With r²SCAN+rVV10, we obtain for a lone Ti adatom on 1.5% biaxially compressed Cu(110) a d_min(adatom–Cu) at the saddle point of the lowest-energy hopping path of 2.39 Å, a vertical distance above the clean surface's outermost atom at the saddle of the minimum-barrier hop of 1.26 Å, a Bader charge at the transition state of the lowest-barrier hop of 1.05 e and a magnitude of the adatom's Hirshfeld spin moment at the transition state of the lowest-barrier hop of 1.59 μ_B.